Computed values

## Mg₅CoS₆ (C2/m)
PET-OMat-S (machine-learned potential) results
bulk modulus K: 69 GPa

## Te₂Se (P6₃mc), Cmc2₁ starting structure
PET-MAD-S 1.6 (machine-learned potential) results
remark: doubtful: it includes the strain energy of another functional's geometry
E_form: 0.0 eV per atom

## SrCaZr3O8 (Cm)
HSE06+BSE results
binding energy of the lowest zero-momentum exciton: 0.886 eV
energy of the first bright exciton: 4.838 eV
index of refraction at 589 nm (excitons included): 2.045

## Hf₃Au₃Zn₃Al₂Ga (P-1)
HSE06 hybrid DFT results
computed Eg: 0.0 eV

## TiPdGe (P-62m), [0001] axis strained by +2.4%, remaining dimensions unchanged
r2SCAN+SOC results
average DOS within approximately ±0.2 eV of the Fermi level: 0.535 states/eV per atom
elastic strain energy: 5.879 meV/atom
uniaxial tensile stress (negative in compression): 4.717 GPa

## L12 PdCu3 (Pm-3m), -2% uniaxial strain along [111]
DFT (PBEsol) results
average DOS within approximately ±0.2 eV of the Fermi level: 0.359 states/eV per atom
⟨vF⟩: 7.034 10⁵ m/s
elastic strain energy: 3.517 meV/atom
uniaxial tensile stress (negative in compression): -4.600 GPa

## CoC₄N₂H₄Br₂ (Cmmm)
r2SCAN+rVV10 results
net magnetic moment μ: 0.2 μB per atom

## Nb₆PdGa (P-3)
MACE-MPA-0 (machine-learned potential) results
E_form: -0.2 eV per atom

## cobalt sesquioxide (Ia-3)
r2SCAN meta-GGA results
lowest zone-center optical phonon frequency (negative if imaginary): 211.7 cm^-1

## NTe (Cmcm), initial symmetry P21/c
RPA@r2SCAN results
energy relative to the Cmcm phase: 0.57 meV/atom

## NbRu₅RhAl₅ (I-4m2)
HSEsol+SOC results
average DOS within approximately ±0.4 eV of the Fermi level: 0.318 states/eV per atom

## Cr₂Ir (Cmcm)
r2SCAN meta-GGA results
volume per atom: 13 Å3/atom

## Sn3Si2 (R-3m), +2% biaxial strain in the (0001) plane
GFN1-xTB (tight binding) results
volume per atom: 29 Å3/atom

## MgZn₃S₂Se₂ (R3m)
MACE-MPA-0 (machine-learned potential) results
E_form: -0.9 eV per atom

## Sn3Zn3Se5Te (P3m1)
DFT (PBEsol) results
lowest zone-center optical phonon frequency (negative if imaginary): -27.38 cm^-1

## Cu₆PbWTe₈ (F-43m)
PET-OMAD-S (machine-learned potential) results
remark: without LO-TO splitting
ω_max(Γ): 228 cm^-1

## KSrGeO₃F (P-6m2)
DFT (PBEsol) results
volume per atom: 19 Å3/atom

## InBi₂ (P6/mmm), uniaxially strained by -0.8% along [1-100]
optB88-vdW results
remark: doubtful
⟨vF⟩: 10.02 10⁵ m/s

## Ba₂HgMoO₆ (I4/m)
mBJ results
computed Eg: 2.6 eV

## ReAl (Pm-3m), on the lattice of MnAl
CHGNet 0.3.0 (machine-learned potential) results
G_Hill: 91.09 GPa
Young's modulus (Voigt–Reuss–Hill average): 255.6 GPa
c11: 508.8 GPa
c12: 402.4 GPa
c44: 130.6 GPa
Poisson's ratio νH in the Hill approximation: 0.403

## Li2RuO3 (C2/m), C2 order with 50% unlike pairs
RPA@r2SCAN results
E_form: -1.6 eV per atom

## Rb₂MoOCl₅ (I4mm), +2% biaxial strain in (110), no Poisson relaxation
mBJ results
maximum site-projected spin moment: 0.947 Bohr magnetons

## BaCaScTiO₆ (F-43m)
r2SCAN meta-GGA results
average DOS within approximately ±0.2 eV of the Fermi level: 0.580 states/eV per atom

## LaAg₂BiO₂Se₂ (P4mm)
PBE0 results
computed Eg: 1.8 eV

## gold tribromide (R-3m)
r2SCAN meta-GGA results
average DOS within approximately ±0.2 eV of the Fermi level: 0.395 states/eV per atom
⟨vF⟩: 2.284 10⁵ m/s

## CaZn2Ga (R-3m)
PET-OMAD-S (machine-learned potential) results
lowest zone-center optical phonon frequency (negative if imaginary): 101.2 cm^-1

## Ba₂RuCoO₆ (Fm-3m)
TM results
volume per atom: 13 Å3/atom

## NaLiBa₂Nb₄O₁₂ (I4/mmm), under an applied pressure of 6 GPa
r2SCAN meta-GGA results
length of lattice vector a: 7.935 angstrom
c-axis length: 7.947 angstrom
mass density: 5.763 g/cc
⟨dNN⟩: 2.124 angstrom
distance from lithium to the closest atom in its first coordination shell: 2.494 angstrom
longest Li–X distance (X = first-shell neighbor): 2.945 angstrom

## Pd₂AsTe (P-6m2)
OFR2 results
E_form: -0.3 eV per atom

## CuBi2F8 (C2/m)
SevenNet-l3i5 (machine-learned potential) results
E_form: -2.1 eV per atom

## Mo₄Rh₈Co₃Ni (Cm), +2% biaxial strain in (010), no Poisson relaxation
MACE-MPA-0 (machine-learned potential) results
elastic strain energy: 20.45 meV/atom
mean in-plane normal stress in the tension-positive convention: 11.29 GPa

## ZnInGaSe₂Te₂ (C2)
PET-OMat-S (machine-learned potential) results
volume per atom: 30 Å3/atom